| Formula | Space group | Case | Method | Remark | Result |
|---|---|---|---|---|---|
| PtAg₂CuAl₄ | P3m1, #156 | - | LDA (VWN) | - | density of states within about 0.2 eV of the Fermi level 0.182 states/eV per atom |
| La2PtCuZn4 | Amm2 | - | vdW-DF2 | - | density of states within about 0.2 eV of the Fermi level 0.601 states/eV per atom |
| RuIr₃ | Cmmm, #65 | - | vdW-DF3-opt2 | - | density of states within about 0.2 eV of the Fermi level 0.922 states/eV per atom; mean Fermi velocity 6.426 10⁵ m/s; energy relative to the I4/mmm structure 7.23 meV/atom |
| NbRu₅ | P6̄2m, #189 | - | PBEsol | - | density of states within about 0.2 eV of the Fermi level 0.997 states/eV per atom; shear modulus (Hill average) 165.1 GPa; Young's modulus (Hill average) 419.9 GPa; elastic constant C11 511.6 GPa; elastic constant C12 211.4 GPa; elastic constant C13 179.5 GPa |
| MgZrPdZn | F4̄3m, #216 | - | PBEsol | - | density of states within about 0.2 eV of the Fermi level 0.500 states/eV per atom; mean Fermi velocity 3.851 10⁵ m/s; shear modulus (Hill average) 45.01 GPa; Young's modulus (Hill average) 119.4 GPa; elastic constant C11 147.9 GPa; elastic constant C12 97.54 GPa |
| In4AlPBi4 | I-4m2 | - | TASK | - | density of states within about 0.2 eV of the Fermi level 0.033 states/eV per atom |
| europium dicarbide (EuC₂) | I4/mmm, #139 | - | PBEsol+SOC | - | density of states within about 0.2 eV of the Fermi level 1.998 states/eV per atom; largest spin moment on one atom 6.332 μB; largest orbital moment on one atom, in size 0.541 μB |
| L12 CrPd₃ | Pm3̄m, #221 | - | r2SCAN | not the ground state | density of states within about 0.2 eV of the Fermi level 1.368 states/eV per atom; mean Fermi velocity 2.725 10⁵ m/s; spin polarisation near the Fermi level 50.98 %; largest spin moment on one atom 3.445 μB |
| ordered Sn₀.₈₇₅Ge₀.₁₂₅ | I4̄2m, #121 | - | LDA | - | density of states within about 0.2 eV of the Fermi level 0.494 states/eV per atom |
| ordered Sn₀.₃₇₅Ge₀.₆₂₅ | P4̄m2, #115 | -1.5% (110) biaxial strain | vdW-DF-C09 | - | density of states within about 0.2 eV of the Fermi level 0.051 states/eV per atom |
| PtIn₂ | Fm3̄m, #225 | +0.75% [110] uniaxial strain | WC | - | density of states within about 0.2 eV of the Fermi level 0.380 states/eV per atom; mean Fermi velocity 11.38 10⁵ m/s; energy relative to the unstrained cell 0.288 meV/atom; uniaxial stress, positive in tension 0.563 GPa |
| MgTiCu4In2 | P4/mmm | - | OFR2 | - | density of states within about 0.2 eV of the Fermi level 0.338 states/eV per atom |
| niobium arsenide (NbAs) | P6̄m2, #187 | - | HSE06 | - | density of states within about 0.2 eV of the Fermi level 0.149 states/eV per atom |
| NiCu₂Sn₂ | P6̄m2, #187 | - | HSE12s | - | density of states within about 0.2 eV of the Fermi level 0.195 states/eV per atom |
| WC-type zirconium monotelluride | - | +1.6% (101̄0) biaxial strain | rSCAN | - | density of states within about 0.2 eV of the Fermi level 0.137 states/eV per atom; energy relative to the unstrained cell 6.471 meV/atom; mean in-plane stress, positive in tension 2.762 GPa |
| ZnMnP | P4/nmm, #129 | - | PBEsol+SOC | - | density of states within about 0.2 eV of the Fermi level 0.487 states/eV per atom; largest spin moment on one atom 1.817 μB; largest orbital moment on one atom, in size 0.010 μB |
| V₂Ir₃Si | P4/mmm, #123 | - | LDA | - | density of states within about 0.2 eV of the Fermi level 0.683 states/eV per atom |
| TaHfSi | Fmmm, #69 | using the TaNbSi cell parameters | r2SCAN+SOC | - | density of states within about 0.2 eV of the Fermi level 0.497 states/eV per atom |
| W₂TiSi₂C₅ | R3m, #160 | +2% [0001] uniaxial strain | r2SCAN+rVV10 | - | density of states within about 0.2 eV of the Fermi level 0.328 states/eV per atom; energy relative to the unstrained cell 5.124 meV/atom; uniaxial stress, positive in tension 7.096 GPa |
| NbCuNi₆ | Cmmm, #65 | -3% (001) biaxial strain, out-of-plane dimension fixed | MN15-L | - | density of states within about 0.2 eV of the Fermi level 0.856 states/eV per atom |
| ZrVRu₂ | Fm3̄m, #225 | - | TM | - | density of states within about 0.2 eV of the Fermi level 1.110 states/eV per atom; mean Fermi velocity 2.453 10⁵ m/s |
| In₃AlSb₂As₂ | R3m, #160 | - | LDA | - | density of states within about 0.2 eV of the Fermi level 0.039 states/eV per atom |
| Ta4CSb2P | P-3m1 | - | LAK | - | density of states within about 0.2 eV of the Fermi level 0.450 states/eV per atom |
| MgLaCu2 | Fm-3m | - | LDA | - | density of states within about 0.2 eV of the Fermi level 0.771 states/eV per atom; mean Fermi velocity 4.140 10⁵ m/s |